We ran DFT (PBE) on BaMnS$_3$ (No. 194) (remark: doubtful) and found that its density of states within about 0.2 eV of the Fermi energy is 0.160 states/eV per atom and its DOS spin polarization near E$_F$ is -35.07 %.
We ran r2SCAN meta-GGA on YSc2Ga2N5 (R3m) and found that its heat of formation is -1.26 eV atom⁻¹.